At the r²SCAN level, an In atom (bonded to 6 O; 3.03 Å from the defect) at interstitial H (charge -1; as a hydroxyl; nearest metals Ga at 2.4 Å, Zn at 2.5 Å, Ga at 2.6 Å, Zn at 2.6 Å and Zn at 3.0 Å) in amorphous InGaZnO4 with a low mass density of 5.24 g cm⁻³ (remark: such values missed their lab check, which had only other elements; a learned potential made the glass; metals trap two of the electrons, and in HSE06 such forms are almost never as stable as charge +1; includes a lasting rearrangement of the glass; the sign means little, as η is near 1) shows a ¹¹⁵In C_Q of -108 MHz and a quadrupole asymmetry parameter η of 0.95.
At the scalar-relativistic r2SCAN level, the isolated neutral La–Bi diatomic system (lowest-energy state found, μ > 0 for Bi(δ+) polarity) shows a μ(R = 1.5 Å) of -4.90 D, a μ(R = 1.6 Å) of -1.69 D, a μ(R = 1.8 Å) of -2.45 D, a μ(R = 2 Å) of -2.18 D, a μ(R = 2.2 Å) of -3.05 D and a μ(R = 2.4 Å) of -5.90 D.
At the r²SCAN level, the fluorine–fluorine complex (F_O–F_O) in alpha-quartz SiO2 (charge 0, C1 symmetry, atom: the defect's F with the longer distance to its nearest Si, with 1 Si as neighbours) (remark: the structure may be metastable in r2SCAN) shows an Einstein wavenumber ν̃_E in the stiffest direction with the remaining atoms held fixed of 675 cm⁻¹, a middle principal Einstein frequency of the atom with the rest of the lattice held fixed of 290 cm⁻¹ and an Einstein wavenumber along the softest principal axis (all other atoms fixed) of 191 cm⁻¹.
According to harmonic transition-state theory on r2SCAN+rVV10//rev-vdW-DF2, the reaction SiBrN(CH3)2* → N(CH3)2* + SiBr* on Si-terminated tetragonal MoSi2(112) (remark: the same calculation in rev-vdW-DF2 missed its lab check on barriers) has a lg(k_fwd/s⁻¹) at 200 °C of 11.9, a lg(k_fwd/s⁻¹) at 300 °C of 12.1 and a lg(k_fwd/s⁻¹) at 400 °C of 12.2.
At the r2SCAN+rVV10 level, Ca-doped monoclinic Hf0.5Zr0.5O2 (P21/c) with Ca on 3.12% of cation sites and charge-compensating vacancies on 1.56% of O sites (Zr16Hf15CaO63 SQS supercell, one configuration, matched to the polar phase's (111) plane at -1% biaxial strain, own lowest-energy orientation) (remark: the monoclinic phase is strongly distorted) shows a mean Z* of Ca of 2.56 e, a mean Z* of Hf of 5.19 e, a mean Z* of Zr of 5.27 e and a mean Z* of O of -2.62 e.
According to r2SCAN+rVV10, In_3 cluster on the clean TiN(100) surface (most stable structure located, not reacted with the substrate) (remark: this method missed its lab check) has an average adatom–adatom binding energy per atom of the cluster, isolated-adatom reference (positive = attractive) of 0.48 eV, a ΔE for detaching one adatom to infinite separation on the surface of 0.62 eV and a binding energy per atom relative to free atoms (positive = bound) of 2.40 eV.
At the B2GP-PLYP-D3(BJ)//ωB97X-D3(BJ) level, the gas-phase dissociative electron attachment e⁻ + InMe3(NMe3) → InMe2(NMe3)⁻ + CH3 (remark: not checked against measurements) shows a thermochemical threshold at 0 K of 1.99 eV.
According to scalar-relativistic r2SCAN, the isolated neutral He–In diatomic system (most stable electronic state found within the spin-unrestricted approach) has a spin-squared expectation value ⟨S²⟩ at 2.2 Å of 0.76, a spin-squared expectation value ⟨S²⟩ at 2.4 Å of 0.76, a spin-squared expectation value ⟨S²⟩ at 2.6 Å of 0.76 and a spin-squared expectation value ⟨S²⟩ at 2.8 Å of 0.76.
At the r2SCAN molecular dynamics level, one impact of a neutral 50 eV Ar atom on Cu(111) without adsorbates (normal impact, aim point at in-plane distances of 0.71 and 1.90 Å from two outermost-layer Cu atoms, sample at 0 K, depths referenced to the topmost host atom, negative outward) (remark: one trajectory, not a mean) shows a PE gain (t = 160.7 fs) of 21.54 eV.
At the r2SCAN+rVV10 level, the removal of one surface atom as H2O(g) on (-111) surface of monoclinic ZrO2, bare at first, then loaded with 10.5 HCl per nm² (surface unit cell of 1.33 nm²) (remark: not checked against measurements; a rebuilt layer, which a real surface needn't reach; an upper bound) shows an energy required for removal at the least strongly held site found, any ligands being taken from the surface of 1.01 eV.
According to HSE06 on r2SCAN geometries, an O atom (neighbours Zn at 1.94 Å (which has 3 O), Zn at 1.99 Å (3 O), In at 2.25 Å (6 O), In at 2.26 Å (5 O); 2.8 Å from the defect) at an O vacancy (charge +1; the missing O was bonded to 1 In, 1 Ga and 2 Zn; nearest metals Zn at 1.7 Å, Zn at 2.0 Å, In at 2.3 Å, Ga at 2.9 Å and Ga at 3.7 Å) in amorphous In-Ga-Zn oxide (In:Ga:Zn = 1:1:2) (remark: a learned potential made the glass; this form is never the stable one in HSE06) has a spin-up minus spin-down s-electron count in the atomic PAW sphere of 0.007 electrons and an α minus β p-electron population in the atom's PAW sphere of 0.054 electrons.
At the PBE0-D3(BJ)//ωB97X-D3(BJ) level, gaseous ZrCl(NMe2) (name: chloro(dimethylamido)zirconium) (remark: the singlet is spin-contaminated, so the true gap may differ much; a ground state's spin is unsure) shows a ΔE(triplet → singlet) excluding zero-point energy of 0.09 eV.
According to PBEsol ΔSCF on HSE06 geometries, a Si atom (bonded to 1 O at 1.66 Å and 3 Si at 2.34 to 2.46 Å; 2.9 Å from the defect's centre; 2.0 Å into the Si from the interface) at interstitial H (charge 0; spin moment 1 μB; 0.1 Å into the Si from the interface) in a stack of Si(001) with an overlayer of SiO2 (model 2) (remark: atoms' shifts narrowly missed their lab check; one small model of the interface; the mean of any spin-split line; the frozen core made Si's shifts 12% too large in test molecules) has a silicon 2p core-electron binding energy relative to its average inside the Si with the defect absent of 1.12 eV.
According to r2SCAN+rVV10//rev-vdW-DF2, CHCC on Rh(211) (remark: the same calculation in rev-vdW-DF2 missed its lab check; the slab's lower magnetic state isn't used) has a formation energy (reference species: CH4(g), H2(g)) of 3.64 eV.
At the DD-PBE0 level, incorporated water (one molecule, as H2O or two hydroxyls) in amorphous In-Ga-Zn-O with [In]:[Ga]:[Zn] = 1:3:2 (at a site beside a void where it rests at charge 0 as two hydroxyls, with O bonded to Zn at 1.94 Å, In at 2.14 Å, Zn at 2.39 Å, and O bonded to Zn at 2.04 Å, In at 2.18 Å, In at 2.42 Å, Fermi level at the conduction band minimum, against water vapour) (remark: a learned potential made the glass; not checked against measurements, and a related check on crystals missed; without dispersion; one site in one model) shows a defect formation energy, q = 0 of -0.84 eV.
At the scalar-relativistic r2SCAN level, an isolated pair of neutral C and Mg atoms (lowest electronic state found, spin-unrestricted) shows a net number of unpaired electrons at 0.3 Å of 2, a net number of unpaired electrons at 0.35 Å of 2, a net number of unpaired electrons at 0.4 Å of 2, a net number of unpaired electrons at 0.45 Å of 2, a net number of unpaired electrons at 0.5 Å of 2 and a net number of unpaired electrons at 0.6 Å of 2.
According to GGA-PBEsol, monoclinic HfO2 (P2_1/c, no. 14) (baddeleyite structure, a < b < c, β = 100°, (110)[00-1] shear, all other stress components relaxed) (remark: the same calculation in r2SCAN missed its lab check) has a theoretical strength in shear τth (first local maximum of the Cauchy stress) of 8.38 GPa.
According to LDA, tetragonal HfO2 (P42/nmc) with cation sites 6.25% occupied by Mo and 3.12% vacant as charge compensation (no applied stress, one SQS realization with cell contents Hf29Mo2O64) (remark: the same calculation in r2SCAN+rVV10 missed its lab check; the tetragonal cell is distorted, and is tetragonal only on average) has an average low-frequency dielectric constant at constant strain of 40.3, a lowest eigenvalue of the clamped static dielectric tensor of 24.9, a middle eigenvalue of the static dielectric tensor at fixed strain of 42.4 and a greatest principal value of the static relative permittivity tensor at zero strain change of 53.5.
According to RPBE//rev-vdW-DF2, the reaction Ru(dmbd)(CO)3* → Ru(CH3C(CH)C(CH2)CH3)(CO)3* + H* on Ru(10-15) (dmbd: 2,3-dimethylbutadiene) (remark: this method puts whole depositions too far uphill) has a reaction energy for separately adsorbed reactants and products of -1.38 eV.
According to transition-state theory with Eckart tunneling on PW6B95-D3(BJ)//ωB97X-D3(BJ), the gas-phase abstraction Ru(CH3)Cp(CO)2 + H → Ru(CH2)Cp(CO)2 + H2 (remark: not checked against measurements) has a log10 k at 100 °C (high-pressure limit, k in cm³ molecule⁻¹ s⁻¹) of -13.0, a log10 k at 200 °C (high-pressure limit, k in cm³ molecule⁻¹ s⁻¹) of -12.6, a log10 k at 300 °C (high-pressure limit, k in cm³ molecule⁻¹ s⁻¹) of -12.2 and a log10 k at 400 °C (high-pressure limit, k in cm³ molecule⁻¹ s⁻¹) of -11.9.
According to ωB97M-V//ωB97X-D3(BJ), the gas-phase dissociation W(NtBu)2(NMe2)2 → W(NtBu)2(NMe2) + NMe2 (remark: not checked against measurements) has a 0 K bond dissociation energy of 3.62 eV.
At the ωB97M-V//ωB97X-D3(BJ) level, the gas-phase dissociative electron attachment e⁻ + SiH2(NHMe2) → SiH2⁻ + HNMe2 (remark: not checked against measurements) shows a thermochemical threshold at 0 K of 0.41 eV.
At the HSE level, substitutional cadmium in diamond cubic Si (charge +1, spin 3/2, about Td symmetry, nucleus: Si with 3 Si at 2.33 Å and 1 Cd at 2.58 Å, 2.58 Å from the atom with the most spin, mean of 4 alike) (remark: the isotropic part lacks core polarization) shows a ²⁹Si principal hyperfine coupling constant (smallest in magnitude) of -5.45 MHz, an intermediate-magnitude principal value of the ²⁹Si hyperfine tensor of -5.45 MHz and a ²⁹Si principal hyperfine coupling constant of largest magnitude of -42.1 MHz.
At the PBE0-D3(BJ)//ωB97X-D3(BJ) level, the process AsHF(g) + e⁻ → AsF(g) + H⁺(g) + 2e⁻ (remark: not checked against measurements) shows a thermochemical threshold at 0 K of 16.36 eV.
According to scalar-relativistic PBE0, an isolated pair of neutral Ar and Hf atoms (lowest electronic state found, spin-unrestricted) (remark: unlike r2SCAN's) has a net number of unpaired electrons at 1.5 Å of 2.
At the ωB97M-V//PBE0-D3(BJ) level, the gas-phase reaction SiF3(NHEt) → SiF3(NH2) + C2H4 (remark: not checked against measurements) shows a one-step activation enthalpy at 298 K of 309.3 kJ/mol, an activation Gibbs energy ΔG‡ at 298 K and 1 bar for a single step of 310 kJ/mol, an activation Gibbs energy ΔG‡ at 500 K and 1 bar for a single step of 310 kJ/mol and an activation Gibbs energy ΔG‡ at 700 K and 1 bar for a single step of 310 kJ/mol.
According to transition-state theory with Eckart tunneling on r2SCAN-D4//ωB97X-D3(BJ), the gas-phase oxidative addition Rh(hfac)(CO) + NH3 → RhH(hfac)(NH2)(CO) (hfac: hexafluoroacetylacetonate) (remark: the same calculation in ωB97M-V missed its lab check on rates; may be far slower at low pressure; the pair may be trapped as a complex) has a log10 k at 100 °C (high-pressure limit, k in cm³ molecule⁻¹ s⁻¹) of -9.6, a log10 k at 200 °C (high-pressure limit, k in cm³ molecule⁻¹ s⁻¹) of -10.4, a log10 k at 300 °C (high-pressure limit, k in cm³ molecule⁻¹ s⁻¹) of -11.0 and a log10 k at 400 °C (high-pressure limit, k in cm³ molecule⁻¹ s⁻¹) of -11.4.
According to LAK on r2SCAN geometries, an In atom (neighbours O at 2.07, 2.09, 2.14, 2.15 and 2.46 Å; nearest metal In at 3.27 Å; 4.1 Å from the defect) at an O vacancy holding one H (charge 0; as H on metal; the missing O was bonded to 2 Ga and 1 Zn; nearest metals Zn at 2.1 Å, In at 2.1 Å, In at 2.5 Å, Ga at 3.2 Å and Ga at 3.6 Å) in amorphous In-Ga-Zn oxide (In:Ga:Zn = 2:3:1) (remark: a learned potential made the glass; this form is never the stable one in HSE06) has a spin-up minus spin-down s-electron count in the atomic PAW sphere of 0.003 electrons, an α minus β p-electron population in the atom's PAW sphere of -0.001 electrons and a spin-up minus spin-down d occupation in the atom's PAW sphere of 0.000 electrons.
According to ωB97M(2)//PBE0-D3(BJ), the gas-phase reaction Fe(dmap)2 + H2O → Fe(OH)(dmap) + Hdmap (dmap: 1-dimethylamino-2-propoxo) (remark: not checked against measurements; the saddle lies below the separated products; a ground state's spin is unsure; the reactants first form a complex; the barrier from the reactants' complex may be much higher) has a one-step barrier height in enthalpy at 298 K with respect to the free reactants of -26.7 kJ/mol.
At the r²SCAN level, Cl on O's site in amorphous In-Ga oxide (In:Ga = 1:2) (at an O site originally bonded to Ga at 1.94 Å, Ga at 1.97 Å, In at 2.19 Å) (remark: a learned potential made the glass; not checked against measurements; one site in one model) shows a ΔE_rxn of O vacancy filling (½Cl2 reference, charge 0 → +1, EF = EC, negative when favored) of -2.98 eV and a ΔE_rxn of O vacancy filling (½Cl2 reference, charge +2 → +1, EF = EC, negative when favored) of -1.77 eV.
According to r2SCAN + T-matrix and Boltzmann transport, a copper interstitial defect in bixbyite In2O3 (Ia-3, no. 206) (BTE-RTA, T = 300 K, q = +1, n_def = 1e20 cm⁻³, carrier-phonon scattering not included) (remark: this method missed its lab check on dopants that give free carriers; the defect's scattering is probably a little low; rough, as an atom is too loosely held to be harmonic) has a phonon frequency at 50% cumulative lattice thermal conductivity of 2.0 THz and a phonon MFP at 50% thermal conductivity accumulation of 47 nm.
According to PBEsol + Boltzmann transport with a constant mean free path, tetragonal RbCu4S3 (P4/mmm, no. 123) (r²SCAN geometry) (remark: the same calculation in r2SCAN missed its lab check; so anisotropic that a polycrystal's value can lie far from the mean) has an ordinary low-field Hall coefficient RH for B ∥ a at 295 K (negative for electrons) of 11.8 ×10⁻¹⁰ m³/C, a low-field ordinary Hall coefficient RH at 295 K for B ∥ c of 6.99 ×10⁻¹⁰ m³/C and an orientation-averaged normal Hall coefficient at 295 K (low field, negative for n-type conduction) of 10.2 ×10⁻¹⁰ m³/C.